At the DFT (LDA) level, Ni substituting for Ge in Zr4Co7Ge6 (space group Im-3m) (1 in 12) (remark: doubtful: it includes the strain energy of another functional's geometry) shows a substitution energy of 1.62 eV. At the DFT-r2SCAN level, Si substituting for Al (next to 8 Al, 1 Mo, 1 Ti and 2 W) in TiWMoAl9 (space group Fmm2) (1 in 27) shows a substitution energy of 0.69 eV. According to PET-OMat-S (machine-learned potential), Pt-site Co (next to 8 Al and 4 Pt) in MnPt₃Al₂ (space group P4/mmm) (on 1 of 12 sublattice sites) has a substitution energy of 0.67 eV. According to r2SCAN+SOC, Nb-site Ag (site 2 of 2) in monoclinic Nb₆C₅ (on 1 of 18 sublattice sites) (remark: doubtful: it includes the strain energy of another functional's geometry) has a substitution energy of 4.58 eV. At the DFT-HSE06 level, La-site Ca in La₂Ir₄GaSi₃ (space group C222) (on 1 of 6 sublattice sites) shows a substitution energy of 0.83 eV. According to DFT-HSE06, Mo-site Ti in NbMoAlC (space group P6₃mc) (on 1 of 8 sublattice sites) has a substitution energy of -1.72 eV. According to DFT-HSE06, Mg-site Ba in ilmenite-type MgTiO₃ (on 1 of 14 sublattice sites) has a substitution energy of 2.17 eV. According to MACE-MPA-0 (machine-learned potential), substitutional Cr (site 1 of 2) in Ge (space group P4₃2₁2) (on 1 of 48 sublattice sites) has a substitution energy of 2.11 eV.